compound	symmetry	case	theory	remark	result
Zr2PbGeS6Se2	Cm	at 6 GPa	LAK	-	calculated lowest direct bandgap 0.850 eV
La2Zn2AsSbO2	P4mm	+1.6% biaxial strain in the (001) plane	r2SCAN	-	calculated lowest direct bandgap 0.344 eV
Tl2Au4SbBi	Fmmm	-	LDA	doubtful	near-Fermi-level density of states (DOS, window half-width ≈ 0.2 eV) 0.426 states/eV per atom
ZrTe (zirconium monotelluride)	P4/nmm	+2.4% biaxial strain in the (001) plane	optB88-vdW	without LO-TO splitting	top zone-centre optical mode 187 cm⁻¹